| compound | space group | method | result |
|---|---|---|---|
| Ti5Fe7 | P-3m1 | DFT (r2SCAN) | mean Bader basin volume (Ti) 11.3 Å³; mean Bader basin volume (Fe) 15.3 Å³ |
| BaCuSn2 | Cmmm | DFT (r2SCAN) | mean Bader basin volume (Ba) 28.0 Å³; mean Bader basin volume (Cu) 18.1 Å³; mean Bader basin volume (Sn) 32.4 Å³ |